1. Zr6InAl in Pm-3: r2SCAN reflectance (450 nm) 62 %, reflectance (550 nm) 59 %, reflectance (633 nm) 62 %, reflectance (650 nm) 62 %
2. CuTiGe in Pnma, no. 62: r2SCAN reflectance (450 nm) 46 %, reflectance (550 nm) 48 %, reflectance (633 nm) 50 %, reflectance (650 nm) 51 %
3. Zn3AuCu2 in Cmmm, no. 65: r2SCAN reflectance (450 nm) 59 %, reflectance (550 nm) 67 %, reflectance (633 nm) 73 %, reflectance (650 nm) 76 %
4. In2BaSb in P4mm, no. 99: r2SCAN+rVV10 reflectance (450 nm) 54 %, reflectance (550 nm) 51 %, reflectance (633 nm) 47 %, reflectance (650 nm) 47 %
5. Ti2Ni2Pt2ZnAl in P-4m2: r2SCAN reflectance (450 nm) 49 %, reflectance (550 nm) 49 %, reflectance (633 nm) 47 %, reflectance (650 nm) 46 %
6. Sr3Co2O7 in I4/mmm: r2SCAN+U reflectance (450 nm) 31 %, reflectance (550 nm) 37 %, reflectance (633 nm) 49 %, reflectance (650 nm) 49 %
7. Pt2Rh2W in C2/m, no. 12: r2SCAN reflectance (450 nm) 68 %, reflectance (550 nm) 68 %, reflectance (633 nm) 66 %, reflectance (650 nm) 67 %
8. Ir3Ba2 in Cmce, no. 64: r2SCAN reflectance (450 nm) 53 %, reflectance (550 nm) 52 %, reflectance (633 nm) 54 %, reflectance (650 nm) 54 %